First-principles data

NaMn4O8 in I4/m, element: Na
functional: r²SCAN+U
mean voltage of taking out all its Na: 3.00 V